Calculated properties

Crystal  Symmetry  Case  Theory  Result
AlGa2Ni3  P4/mmm  (110) surface, film thickness 6.1 Å  r²SCAN  mean distance to the nearest neighbour 2.439 Å; distance between the film's outermost nuclei 4.410 Å; shortest distance between two atoms 2.381 Å
AuBiCaSe3  P21/m  (100) surface, film thickness 15.1 Å  GGA-PBEsol  mean distance to the nearest neighbour 2.720 Å; distance between the film's outermost nuclei 14.05 Å; shortest distance between two atoms 2.528 Å
IrSSb  Pca21  (010) surface, film thickness 12.0 Å  HSE  mean distance to the nearest neighbour 2.392 Å; distance between the film's outermost nuclei 10.47 Å; shortest distance between two atoms 2.239 Å
YInSe3  R3c  (11-20) surface, 14.1 Å film  GGA-PBEsol  mean distance to the nearest neighbour 2.670 Å; distance between the film's outermost nuclei 13.48 Å; shortest distance between two atoms 2.513 Å
SiSb2Te4  R-3m  sheet, 2 layers  r2SCAN+rVV10  mean distance to the nearest neighbour 2.954 Å; height between the outermost atoms 24.63 Å; mean spacing of the layers 13.88 Å
GaMn2Zn  Fm-3m  (110) surface, film thickness 8.3 Å  r²SCAN  mean distance to the nearest neighbour 2.658 Å; distance between the film's outermost nuclei 7.033 Å; shortest distance between two atoms 2.652 Å
CoPd  -  (0001) slab, approximately 8 Å thick, {111} in cubic notation, with platinum replacing the outermost palladium  GGA-PBEsol  mean distance to the nearest neighbour 2.511 Å; height between the outermost atoms 6.126 Å; distance from a replaced site to the nearest atom of the rest of the film 2.623 Å
SbZr  Cmcm  (010) surface, film thickness 10.4 Å  r²SCAN  mean distance to the nearest neighbour 2.906 Å; distance between the film's outermost nuclei 8.834 Å; shortest distance between two atoms 2.845 Å
AsN2SZr4  P-6m2  (11-20) surface, film thickness 5.1 Å  r²SCAN  mean distance to the nearest neighbour 2.313 Å; distance between the film's outermost nuclei 4.203 Å; shortest distance between two atoms 2.150 Å
CuNiRu  Imm2  (010) surface, film thickness 3.6 Å  GGA-PBEsol  mean distance to the nearest neighbour 2.450 Å; distance between the film's outermost nuclei 2.090 Å; shortest distance between two atoms 2.429 Å
CaLaPTe  R3m  (11-20) surface, film thickness 19.5 Å  HSE  mean distance to the nearest neighbour 2.954 Å; distance between the film's outermost nuclei 17.85 Å; shortest distance between two atoms 2.763 Å
CHf2N4Ti3  I4mm  (110) surface, film thickness 8.7 Å  r²SCAN  mean distance to the nearest neighbour 2.075 Å; distance between the film's outermost nuclei 6.731 Å; shortest distance between two atoms 1.939 Å
VRh  P4/mmm  (110) surface, 3.8 Å film  r²SCAN  mean distance to the nearest neighbour 2.493 Å; distance between the film's outermost nuclei 1.876 Å; shortest distance between two atoms 2.479 Å
RhCoZnAl  F-43m  (110) surface, 10.3 Å film  r²SCAN  mean distance to the nearest neighbour 2.486 Å; distance between the film's outermost nuclei 8.474 Å; shortest distance between two atoms 2.441 Å
ReS4Zr  C2/m  free-standing 2D crystal, layer count 3  r2SCAN+rVV10  mean distance to the nearest neighbour 2.417 Å; height between the outermost atoms 15.42 Å; mean spacing of the layers 6.030 Å
BaAu2BiSb  P4/nmm  (100) surface, 7.4 Å film  r²SCAN  mean distance to the nearest neighbour 2.902 Å; distance between the film's outermost nuclei 5.374 Å; shortest distance between two atoms 2.691 Å
As2CuY2  -  (11-20) slab, film thickness ~8 Å, plane indexed on the ordered lattice, Au replacing the outermost Cu atoms  GGA-PBEsol  mean distance to the nearest neighbour 2.640 Å; height between the outermost atoms 7.022 Å; distance from a replaced site to the nearest atom of the rest of the film 2.617 Å
Pt2Si3Ta  Pmc21  (110) surface, film thickness 10.0 Å  r²SCAN  mean distance to the nearest neighbour 2.428 Å; distance between the film's outermost nuclei 10.22 Å; shortest distance between two atoms 2.356 Å
Mg3O6W  P21/c  (001) surface, film thickness 11.3 Å  HSE  mean distance to the nearest neighbour 1.927 Å; distance between the film's outermost nuclei 11.17 Å; shortest distance between two atoms 1.818 Å
Ca2IN2  C2/c  (010) surface, film thickness 8.1 Å  r²SCAN  mean distance to the nearest neighbour 2.093 Å; distance between the film's outermost nuclei 7.557 Å; shortest distance between two atoms 1.259 Å
Rh4Sc  I4/m  (110) surface, film thickness 12.9 Å  r²SCAN  mean distance to the nearest neighbour 2.625 Å; distance between the film's outermost nuclei 11.71 Å; shortest distance between two atoms 2.590 Å
Hf4MoPd3  P4/mmm  (110) surface, film thickness 6.9 Å  r²SCAN  mean distance to the nearest neighbour 2.763 Å; distance between the film's outermost nuclei 4.632 Å; shortest distance between two atoms 2.676 Å
GaIn3SSe3  Pm  free-standing 2D crystal, layer count 2  r2SCAN+D3(BJ)  mean distance to the nearest neighbour 2.534 Å; height between the outermost atoms 13.78 Å; mean spacing of the layers 8.324 Å
Y6FeSn2  P-62m  (10-10) surface, 13.9 Å film  GGA-PBEsol  mean distance to the nearest neighbour 2.995 Å; distance between the film's outermost nuclei 12.11 Å; shortest distance between two atoms 2.829 Å